Calculated properties

C on Ga's site with added H near the interface of Al2O3 on GaN(0001), 1.3 Å into the GaN from interface 1, the Ga face, (0001), of GaN against Al2O3 / r²SCAN (remark: one site in one model; the passivant doesn't stay bonded at the defect; its depth differs with its charge; not checked against measurements) / binding energy (positive if bound) relative to interstitial H 5.1 Å into the GaN (Fermi level at the VBM of GaN) 1.78 eV / binding energy (positive if bound) relative to interstitial H 5.1 Å into the GaN (Fermi level at mid-gap of GaN) 1.78 eV